Calculations on AlMn₂Si (I4mm) with DFT (r2SCAN) yield an electronic density of states near the Fermi level (within about 0.2 eV) of 0.546 states/eV per atom and a mean Fermi speed of 2.200 10⁵ m/s.
With hybrid DFT (HSE06), we obtain for MoNbW₈ (P-1) (-3% biaxial strain in the (001) plane) an electronic density of states near the Fermi level (within about 0.2 eV) of 0.337 states/eV per atom, an elastic strain energy of 50.90 meV/atom and an average in-plane stress (σxx + σyy)/2 (tensile > 0) of -17.55 GPa.
Calculations on RuIr3 (Cmmm) with DFT (r2SCAN) yield an electronic density of states near the Fermi level (within about 0.2 eV) of 0.850 states/eV per atom, a mean Fermi speed of 7.065 10⁵ m/s, a polarization-averaged intraband plasma energy of 9.965 eV and a (ρλ)_avg over directions of 4.018 10⁻¹⁶ Ω m².
Calculations on InZnRh₂ (P4/mmm) (-2% biaxial strain in the (110) plane) with DFT (LDA) yield an electronic density of states near the Fermi level (within about 0.2 eV) of 0.320 states/eV per atom and a mean Fermi speed of 6.077 10⁵ m/s.
Calculations on InLaAgSr (P4mm) with DFT-PBEsol yield an electronic density of states near the Fermi level (within about 0.2 eV) of 0.761 states/eV per atom, a Hill-averaged shear modulus GH of 17.63 GPa, a Young's modulus (Voigt–Reuss–Hill average) of 46.22 GPa, an elastic stiffness c11 of 53.44 GPa, an elastic stiffness c12 of 29.17 GPa and an elastic stiffness c13 of 37.13 GPa.
With DFT-PBEsol, we obtain for Si₂GeC (Cm) an electronic density of states near the Fermi level (within about 0.2 eV) of 0.314 states/eV per atom, a mean Fermi speed of 8.034 10⁵ m/s and a polarization-averaged intraband plasma energy of 7.096 eV.
Calculations on AlGeSb (P-3m1) with optPBE-vdW yield an electronic density of states near the Fermi level (within about 0.2 eV) of 0.089 states/eV per atom.
Calculations on PdTa₂Sb₃ (P-4m2) with AM05 yield an electronic density of states near the Fermi level (within about 0.2 eV) of 0.652 states/eV per atom.